When As2SSe2 in R-3m, rhombohedral is calculated with HSEsol, the electron effective mass m* is 0.14 m₀.
We ran MS-PBEl on ordered AlAs0.2Sb0.8 in Imm2, orthorhombic and found that its electron effective mass m* is 0.38 m₀.
We ran BEEF-vdW on InAlBaPo4 in I222, orthorhombic and found that its electron effective mass m* is 0.24 m₀.
We ran WC on TaCu2LiSeS3 in Cm, monoclinic and found that its electron effective mass m* is 1.06 m₀.
When Cd4IBr7 in Pm is calculated with rVV10 (remark: doubtful: it relaxed to a cell whose proportions differ from the given one's by over 8%), the electron effective mass m* is 0.23 m₀.
When CsRb3Pd2H8 in P-4 is calculated with mBEEF, the electron effective mass m* is 1.03 m₀.
When Hg7ZnMg2S6Se4 in C2, monoclinic is calculated with N12, the electron effective mass m* is 0.05 m₀.
When a freestanding sheet of Sb2STe2 in R-3m, rhombohedral (1 layer) is calculated with r2SCAN+rVV10, the electron effective mass m* is 0.11 m₀.
When Sn2SrBa3O8 in Amm2, orthorhombic is calculated with r²SCAN, the electron effective mass m* is 0.39 m₀.
We ran rVV10 on a freestanding sheet of TaNaBr6 in C2/m, monoclinic (1 layer) (remark: doubtful) and found that its electron effective mass m* is 1.55 m₀.
When ZrSrBaS2Te2 in Cmcm, orthorhombic is calculated with r²SCAN (remark: doubtful: the gap is so narrow that the bands may be inverted), the electron effective mass m* is 0.29 m₀.
We ran PBEsol on SnAl2Te in I-42d, tetragonal (remark: doubtful) and found that its electron effective mass m* is 0.17 m₀.
When Na15RbCs2As6 in P31m, trigonal is calculated with r²SCAN (remark: doubtful: the gap is so narrow that the bands may be inverted), the electron effective mass m* is 0.09 m₀.
In experiments on ZnS (hexagonal (C6v)), the electron mass is 0.28 m_e (single crystal). We ran PBEsol on 4H-zinc monosulfide and found that its electron effective mass m* is 0.17 m₀.
When ScBi2S4Cl in C2/m is calculated with PBEsol, the electron effective mass m* is 0.25 m₀.
When a sheet of TlNbOBr4 in C2 (1 layer) is calculated with optB88-vdW, the electron effective mass m* is 0.60 m₀.
We ran HISS on a freestanding sheet of WFeO4Cl in P4/nmm, tetragonal (1 layer) (remark: not the ground state) and found that its electron effective mass m* is 1.12 m₀.
We ran HSEsol+SOC on Zn3Mg2Se4Te in R3m, rhombohedral and found that its electron effective mass m* is 0.14 m₀.
We ran GAM on Zn3Mg2SSe4 in Imm2, orthorhombic and found that its electron effective mass m* is 0.17 m₀.
When Au6Rb4Cs2SbAs3 in Pm, monoclinic is calculated with PBEsol, the electron effective mass m* is 0.28 m₀.
We ran HSEsol on a freestanding sheet of SrH2S2 in P-3m1, trigonal (2 layers) and found that its electron effective mass m* is 0.42 m₀.
When LuLaNa6As4 in C2/m, monoclinic is calculated with OFR2 (remark: doubtful), the electron effective mass m* is 0.42 m₀.
When Y2TaNbN4O2 in C2 is calculated with LDA, the electron effective mass m* is 0.36 m₀.
When ZnCdMgS3 in P6_3mc, hexagonal is calculated with HSE06, the electron effective mass m* is 0.20 m₀.
We ran v2-sregTM on Sn2GeN4 in Imma, orthorhombic and found that its electron effective mass m* is 0.12 m₀.
When SnPb3Se2Te2 in Cm, monoclinic is calculated with r²SCAN (remark: doubtful), the electron effective mass m* is 0.21 m₀.
When PtSn2Hf2Se10 in Cm, monoclinic is calculated with rVV10 (remark: doubtful), the electron effective mass m* is 1.14 m₀.
When Au2Ca3BaO4Cl2 in Pm, monoclinic is calculated with PBEsol (remark: doubtful), the electron effective mass m* is 0.68 m₀.
We ran r²SCAN on SnCaTeO6 in P312, trigonal and found that its electron effective mass m* is 0.43 m₀.
We ran HSE06+D3 on a freestanding sheet of Al2Mg2Se3Te2 in P-3m1, trigonal (2 layers) and found that its electron effective mass m* is 0.27 m₀.
We ran r2SCAN+rVV10 on Sn2ZrS4Se2 in C2/m, monoclinic and found that its electron effective mass m* is 0.74 m₀.
We ran HISS on FeNaO6I in P312, trigonal and found that its electron effective mass m* is 1.84 m₀.